1. Ti2NbVW2Zn (I4mm): r2SCAN meta-GGA shear modulus 39 GPa, Young's modulus 108 GPa